{"compound": "orthorhombic ordered Mo5Ge1.5Si1.5", "space_group": "Fmm2", "system": "ε = -3.6% along [100], all other strain components zero", "method": "PBE", "mean distance to the nearest neighbour [Å]": 2.512, "shortest distance from Si to its first shell of neighbours [Å]": 2.525, "longest distance from Si to its first shell of neighbours [Å]": 2.742}